Calculated properties

We ran DFT-PBE on AlGa2ScO6 [R3] and found that its electron effective mass m* is 0.36 mₑ.